DFT results

[r2SCAN] Ta4CuPtAl4 (Amm2): lowest optical phonon at the zone centre (negative if imaginary) = 86.51 cm⁻¹
[r2SCAN] Lu2AsBi (R-3m): density = 10.09 g/cm³, mean distance to the nearest neighbour = 2.921 Å, lattice constant a = 4.167 Å, lattice constant c = 20.81 Å, mean distance from the Lu site to its 6 nearest neighbours = 2.969 Å